Computed values

Q: What does r2SCAN give for Cl at the Σ11 (113)[1-10] symmetric tilt grain boundary in fcc Ir (most stable site, one solute atom per 0.86 nm²)?
A: The solute-to-nearest-Ir distance for the Cl solute is 2.27 Å, the Bader charge of solute Cl is -0.33 e and the Voronoi atomic volume of segregated Cl is 15.7 Å³.